Crystal	Space group	System	Functional	Remark	Result
CdInAlO4	R3m	(11-20) surface, 6.6 Å film	DFT (PBEsol)	-	theoretical band gap 1.36 eV
orthorhombic Sn3SiO8	#65	neutral tin vacancy (V_Sn) (site 2 of 2), calculated in a cell of 24 atoms	revPBE+D3(BJ)	-	net spin moment of the cell 3.999 μB; largest spin moment on one atom 0.475 μB
Mn3Al	Fm-3m	(110) surface, 4.0 Å film	DFT (PBE)	not the ground state; doubtful: the cells may be in different spin or electronic states, so their differences needn't come from the stated change	net moment 0.73 μB/atom
tetragonal Co2AlGa	#123	-	PET-OMat-S (machine-learned potential)	-	volume 11.8 Å³/atom
trigonal Zn2SSe(11-20) slab	#156	t_film = 5.9 Å	DFT (PBE)	-	ionization energy 6.00 eV
orthorhombic CrWN2	#25	-	PW91	doubtful	density of states within about 0.4 eV of the Fermi level 0.669 states/eV per atom
NbZn3	-	film with its surfaces parallel to the (111) planes, film thickness ~9 Å	DFT-LDA	-	work function 4.01 eV
monoclinic CoC2N2S2	#12	two-dimensional crystal, 3-layer slab	rVV10	-	net moment 0.14 μB/atom
rhombohedral InGaAs2	#160	neutral arsenic vacancy (V_As) (next to 1 Ga and 3 In), calculated in a cell of 32 atoms	revPBE	doubtful	net spin moment of the cell 0.203 μB; largest spin moment on one atom 0.032 μB
BiSbBr6	-	two-dimensional crystal	DFT (PBEsol)	-	ionization energy 6.74 eV
AlIn5N6	P31m	(10-10) surface, 10.5 Å film	MACE-MPA-0 (machine-learned potential)	-	surface energy 1.34 J/m2
CuPt-ordered InGaP2	#160	-	PET-MAD-S 1.6 (machine-learned potential)	-	energy of formation -0.41 eV/atom